Simulation summary

hybrid DFT (HSE06) run on near-interface O vacancy in HfSiO4/Si(001), interface 1: HfSiO4/top Si(001) face, depth into amorphous HfSiO4: 2.7 Å, site coordination: 2 Hf + 1 Si (remark: one site in one model; includes a wider rearrangement of the stack; not converged with the cell's size; a lower structure may be missing; this method missed its lab check) finished: Et − Ev (+2/0), Si = 0.77 eV, Ec − E(+2/0), Si = 0.35 eV, (+2/0) charge transition level above the VBM of amorphous HfSiO4 = 3.60 eV, thermodynamic transition level (+2/0), energy below the conduction band minimum of amorphous HfSiO4 = 2.30 eV
TASK run on H interstitial close to the Si(111)/SiO2 interface, bonded to 2 Si (charge +1) or 1 Si (charge -1), 0.8 Å into Si from interface 1 (remark: one site in one model; its depth differs with its charge; the same calculation in HSE06 missed its lab check) finished: Et − Ev (+1/-1), Si = 0.79 eV